First-principles data

We ran HSE06 hybrid DFT on ordered RbMo0.5W0.5Cl6 (R-3m) (+1.5% biaxial strain in the (0001) plane) and found that its largest on-site spin moment is 0.895 μ_B.
We ran PBEsol+DMFT on MnCr2SiSe6 (R3) (+1% biaxial strain in the (0001) plane) and found that its maximum dynamically screened moment of a d shell in the paramagnetic state is 4.385 μ_B and its largest instantaneous d-shell magnetic moment is 4.439 μ_B.
We ran HSE06 hybrid DFT on Li5HF4 (R-3m) (+3% biaxial strain in the (0001) plane) and found that its lattice strain Δd/d_0 of the (0001) planes is -0.932 %.
When ordered HfS0.2SeTe0.8 (P3m1) is calculated with HSE06+D3(BJ) (remark: doubtful: it includes the strain energy of another functional's geometry), the E_f is -1.3 eV atom⁻¹.
When BaYMn2O6 (P4/mmm) is calculated with r2SCAN meta-GGA, the 589 nm reflectivity is 15.73 %, the refractive index n (λ = 589 nm) is 1.605, the extinction coefficient at 589 nm is 0.913, the refractive index n (λ = 193 nm) is 2.167 and the extinction coefficient at 193 nm is 0.820.
When C6Cl4S4 (P2_1/c) (+1.2% uniaxial strain along [001]) is calculated with HSE06+D3(BJ), the electron band mass is 1.28 mₑ.
When Ca3Au2AgTl3 (P-62m) is calculated with DFT (PBEsol) (remark: doubtful), the electronic density of states near the Fermi level (within about 0.2 eV) is 0.546 states/eV per atom.
When GaAlB2P4 (P3m1) is calculated with r2SCAN meta-GGA, the electron band mass is 0.39 mₑ.
We ran HSE06 hybrid DFT on LiLa2O3H (Immm) (remark: doubtful: it includes the strain energy of another functional's geometry) and found that its E_f is -2.7 eV atom⁻¹.
When RbGdSeS (P2/m) (on the lattice of CsGdSeS) is calculated with r2SCAN meta-GGA, the theoretical E_g is 2.1 eV.
We ran r2SCAN meta-GGA on MgHg3Se3Te (P3m1) (-1.5% biaxial strain in the (11-20) plane) and found that its V/N is 30 Å³/atom.
When Mg2GeO4 (I4/mmm) (at 16 GPa) is calculated with r²SCANh, the theoretical minimum vertical band gap is 5.683 eV. In the lab, Mg2GeO4 (spinel, Fd-3m) shows an optical gap of 5.1 eV (film, spectroscopic ellipsometry).